First-principles data

Sn2TeO7 in I-42d, no. 122 by r2SCAN+rVV10 → magnetic moment 0.00 μB per atom
Zn3IrNi2Dy3 in P-62m, no. 189 by r2SCAN → volume per atom 18.0 A^3/atom
PbPd2La2 in P4/mbm, no. 127, (201) slab by RPBE → dissociative adsorption barrier of gas-phase N2 (RPBE) 1.50 eV, dissociation barrier of adsorbed N2 (RPBE) 1.62 eV, RPBE transition-state energy for N2 dissociation 1.50 eV, RPBE molecular adsorption energy of N2 -0.12 eV, RPBE dissociative adsorption energy of N2 (adjacent fragments) -0.02 eV
1 µm of Al2AsP, doped to 1e15 cm⁻³ by PBEsol → energy relative to the constituent binaries 6.9 meV/atom
Sn2GaIrAc in P4/nmm, no. 129 by BEEF-vdW → volume per atom 25.1 A^3/atom
PbLaOSe2 in P4/nmm by r2SCAN+rVV10 → calculated density 6.94 g/cm³, cohesive energy (E_coh) 4.99 eV per atom, density of states at the Fermi level 0.322 per eV per atom
Ru3Ti2LiSi3 in Amm2, no. 38 by PBEsol → E_f -0.74 eV per atom
Y2Ca4Se7 in P-1, no. 2, ion: Ca, by: vacancy, directions: 3 by r2SCAN (on a learned potential's structures, which DFT didn't relax again where its forces were small, with any size correction from that potential's own relaxations) → Em (Ca vacancy, 3D) 1.68 eV
La on AlP-capped GaAs(110) (cap thickness: 2 atomic layers) by PBEsol line-up and work functions (HSE06 valence edge cancels) → pinning factor S 0.18
reedmergnerite (NaSi3BO8) by r2SCAN → magnetic moment 0.00 μB per atom
BiYO2Cl2 in P4mm, no. 99 by r2SCAN → volume per atom 17.8 A^3/atom
W2KP3 in P63/mmc, no. 194 by PBE → calculated density 7.65 g/cm³, energy above the lowest-energy combination of other phases 64 meV/atom, cohesive energy (E_coh) 5.05 eV per atom, density of states at the Fermi level 0.38 per eV per atom
β-YF3 by r2SCAN → magnetic moment 0.00 μB per atom
half-Heusler SnCuMg, (110) slab by r2SCAN → E_surf 1.00 J m-2
TaLuO4 in I41/a, no. 88 by r2SCAN → E_f -3.51 eV per atom
VCl3 in R-3 by r2SCAN+rVV10 → magnetic moment 0.50 μB per atom
Hg3PbNa2Cl12 in C2/m, no. 12 by DD-RSH-CAM → theoretical band gap energy Eg from DD-RSH-CAM 4.33 eV
CdBr2 in R-3m, no. 166 by HSE06+D3 → volume per atom 28.1 A^3/atom
BiIrSc in I4mm, no. 107 by r2SCAN+rVV10 → calculated density 11.23 g/cm³, energy above the lowest-energy combination of other phases 77 meV/atom, cohesive energy (E_coh) 5.45 eV per atom, density of states at the Fermi level 0.31 per eV per atom
Be3Ba2B2O8 in R32, no. 155 by GW (G₀W₀@r2SCAN) → theoretical VBM–CBM gap 7.32 eV
LiPt3B in P-62m by r2SCAN → E_f -0.38 eV per atom
AuYSi in P63mc, no. 186, (0001) slab by PBE → E_surf 1.36 J m-2
Si knocked out of Si at +2% strain by PBEsol with the dimer method → recombination barrier 0.810 eV
SrZrO3 in Pnma by r2SCAN+rVV10 → calculated density 5.47 g/cm³, energy above the lowest-energy combination of other phases 117 meV/atom, cohesive energy (E_coh) 6.83 eV per atom [expt.: density 5.45 g/cm³]
solid solution of 50 mol% SnSe in SnS, Na-doped at a level of 10^18.9 cm⁻³, after growth at 450 °C with anion share 1 by HSE (33% exact exchange) defect energies in mass action → log10 hole carrier concentration (cm-3) 19.05, log10 of the number of compensating elementary charges per cm³ 13.84, log10 of the solubility limit in cm⁻³ 19.53, supersaturation (μ − μ_sat) -0.162 eV
PdNi4Sc in F-43m, no. 216 by PBE → magnetic moment 0.00 μB per atom
AuIn2 (C1) with In richness of 0.8 by PBE surface energies in the Wulff construction → fractional area of exposed {100} planes 12.4 %
B-doped diamond (C) with a dopant concentration of 10^20.05 cm⁻³, annealed at 600 °C after growth at 1700 °C and a hydrogen pressure of 10^−1 bar by VASP (PBEsol) (remark: hydrogen from H2 or its compound with the anion, whichever gives it the lower chemical potential) → log10 hole carrier concentration (cm-3) 19.57, supersaturation (μ − μ_sat) -0.261 eV
Ti3Pb2Ba2O10 in Fmm2, no. 42 by HSE06 → theoretical VBM–CBM gap 3.39 eV
H in Ir–200 ppm Rh at 530 °C by PBE with harmonic solubility and trapping → log₁₀ of the apparent Sieverts' constant KS in mol/(m³·√Pa) -6.05
HfO4Te in P21/c, no. 14 by r2SCAN+rVV10 → volume per atom 12.8 A^3/atom
Sn3Ir2RhZr3 in P-6, no. 174 by r2SCAN → magnetic moment 0.00 μB per atom